## bare Ru(0001), surface Ru atom (bonded to 9 Ru, and to Si of the adsorbate; level with the adsorbate-free surface's top heavy atom; one of 2 alike) beside intact adsorbed SiCl2, coverage 0.99 per nm²
r²SCAN ΔSCF on r²SCAN+rVV10 geometries results
remark: its lab check passed, but had no case like this; at best metastable, as a reacted form is lower
Ru 3d5/2 core-level binding energy relative to EF (calibrated against one experimental peak): 279.59 eV
Ru 3d5/2 CLS relative to the substrate component: -0.41 eV
Ru 3d5/2 XPS shift due to initial-state effects, measured from the substrate's own peak: -0.42 eV
final-state contribution to the Ru 3d5/2 core-level shift relative to the substrate peak: 0.01 eV